gaseous Nb(O)Me2, name: dimethyloxoniobium by ωB97M-V//ωB97X-D3(BJ) (remark: a ground state's spin is unsure) => Nb 4d component of the MO hosting the attached electron after geometry relaxation of the anion 94 %, H 1s component of the MO hosting the attached electron after geometry relaxation of the anion 4 %, √⟨r²⟩ of the excess-electron orbital at the anion's equilibrium structure 1.4 Å
gaseous Nb(SH)4, name: tetrakis(sulfanyl)niobium by ωB97M-V//ωB97X-D3(BJ) (remark: a ground state's spin is unsure) => Nb 4d component of the MO hosting the attached electron after geometry relaxation of the anion 72 %, S 3p component of the MO hosting the attached electron after geometry relaxation of the anion 19 %, portion of the geometry-optimised anion's extra-electron orbital falling outside the shells occupied in the free atoms 5 %, √⟨r²⟩ of the excess-electron orbital at the anion's equilibrium structure 1.7 Å
gaseous Nb(NtBu)Cl3, name: (tert-butylimido)trichloroniobium by ωB97M-V//ωB97X-D3(BJ) => Nb 4d component of the MO hosting the attached electron after geometry relaxation of the anion 71 %, Cl 3p component of the MO hosting the attached electron after geometry relaxation of the anion 19 %, portion of the geometry-optimised anion's extra-electron orbital falling outside the shells occupied in the free atoms 6 %, √⟨r²⟩ of the excess-electron orbital at the anion's equilibrium structure 1.6 Å
gaseous Nb(NtBu)Br3, name: tribromo(tert-butylimido)niobium by ωB97M-V//ωB97X-D3(BJ) => Nb 4d component of the MO hosting the attached electron after geometry relaxation of the anion 70 %, Br 4p component of the MO hosting the attached electron after geometry relaxation of the anion 21 %, portion of the geometry-optimised anion's extra-electron orbital falling outside the shells occupied in the free atoms 5 %, √⟨r²⟩ of the excess-electron orbital at the anion's equilibrium structure 1.7 Å
gaseous NbOF3, name: trifluorooxoniobium by ωB97M-V//ωB97X-D3(BJ) => Nb 4d component of the MO hosting the attached electron after geometry relaxation of the anion 62 %, Nb 5s component of the MO hosting the attached electron after geometry relaxation of the anion 15 %, F 2p component of the MO hosting the attached electron after geometry relaxation of the anion 10 %, O 2p component of the MO hosting the attached electron after geometry relaxation of the anion 7 %, portion of the geometry-optimised anion's extra-electron orbital falling outside the shells occupied in the free atoms 6 %, √⟨r²⟩ of the excess-electron orbital at the anion's equilibrium structure 1.5 Å
gaseous NbCl5(PH3), name: pentachloro(phosphine)niobium by ωB97M-V//ωB97X-D3(BJ) => Nb 4d component of the MO hosting the attached electron after geometry relaxation of the anion 67 %, Cl 3p component of the MO hosting the attached electron after geometry relaxation of the anion 27 %, portion of the geometry-optimised anion's extra-electron orbital falling outside the shells occupied in the free atoms 6 %, √⟨r²⟩ of the excess-electron orbital at the anion's equilibrium structure 1.7 Å
gaseous NbCl4(NCO), name: tetrachloro(isocyanato)niobium by ωB97M-V//ωB97X-D3(BJ) => Nb 4d component of the MO hosting the attached electron after geometry relaxation of the anion 66 %, Cl 3p component of the MO hosting the attached electron after geometry relaxation of the anion 27 %, portion of the geometry-optimised anion's extra-electron orbital falling outside the shells occupied in the free atoms 7 %, √⟨r²⟩ of the excess-electron orbital at the anion's equilibrium structure 1.6 Å
gaseous NbBr5, name: niobium pentabromide by ωB97M-V//ωB97X-D3(BJ) => Nb 4d component of the MO hosting the attached electron after geometry relaxation of the anion 67 %, Br 4p component of the MO hosting the attached electron after geometry relaxation of the anion 28 %, portion of the geometry-optimised anion's extra-electron orbital falling outside the shells occupied in the free atoms 5 %, √⟨r²⟩ of the excess-electron orbital at the anion's equilibrium structure 1.7 Å
gaseous NbF2Cl, name: chlorodifluoroniobium by ωB97M-V//ωB97X-D3(BJ) (remark: a ground state's spin is unsure) => Nb 4d component of the MO hosting the attached electron after geometry relaxation of the anion 86 %, F 2p component of the MO hosting the attached electron after geometry relaxation of the anion 10 %, portion of the geometry-optimised anion's extra-electron orbital falling outside the shells occupied in the free atoms 4 %, √⟨r²⟩ of the excess-electron orbital at the anion's equilibrium structure 1.3 Å